Calculations on the (001) surface of Ni5Si (Pmmn) (9.8 Å film) with r2SCAN+rVV10 yield an electronic density of states near the Fermi level (within about 0.2 eV) of 0.929 states/eV per atom, a spin polarization near the Fermi level of -45.21 % and a largest local spin magnetic moment μ_spin of 0.632 Bohr magnetons.
Calculations on TiNb3Ga2 (Cmmm) with vdW-DF2 yield an electronic density of states near the Fermi level (within about 0.2 eV) of 0.772 states/eV per atom.